DFT results

We ran r2SCAN on Cd3Te2Se in Cm and found that its average nearest-neighbor distance around Te (CN = 4) is 2.824 Å.
We ran PBE on SnGeSb2TeSe4 in Cm and found that its average nearest-neighbor distance around Te (CN = 4) is 2.997 Å and its average nearest-neighbor distance around Se (CN = 4) is 2.918 Å.